DFT results

| Compound | Symmetry | Functional | Computed VBM–CBM gap [eV] |
|---|---|---|---|
| triclinic YbVO3 | P-1, no. 2 | HSE | 1.4 |
| C6HCl6N | Pbcm | HSE | 4.3 |
| monoclinic Ba3In2Ge4 | C2/m, no. 12 | HSE | 0.0 |
| triclinic Y13Ru2 | P-1, no. 2 | r²SCAN | 0.0 |
| orthorhombic Ca2Ga2O5 | Ima2, no. 46 | GW (G0W0@r²SCAN) | 4.8 |
| tetragonal ordered CoRh2Ga0.5Al0.5 | P4/mmm, no. 123 | HSE | 0.0 |
| tetragonal La2Pd3AgP4 | P-4m2, no. 115 | r²SCAN | 0.0 |
| monoclinic Cr2TaS6 | C2/m, no. 12 | r²SCAN+rVV10 | 0.0 |
| tetragonal ordered K0.5Li0.5FeP | P4mm, no. 99 | r²SCAN | 0.0 |
| rhombohedral PaH2I2 | R-3m, no. 166 | HSE | 1.3 |
| hexagonal Ti4PN3 | P63/mmc, no. 194 | HSE | 0.0 |
| rhombohedral Ca3Y3ScSe8 | R-3m, no. 166 | HSE | 0.0 |
| triclinic CrNb3Se6 | P1, no. 1 | HSE | 0.4 |
| hexagonal KCo2In9 | P6/mmm, no. 191 | r²SCAN | 0.0 |
| C19H17N | P21 | HSE | 3.6 |
| MnSbO4 | Cmmm | HSE | 3.4 |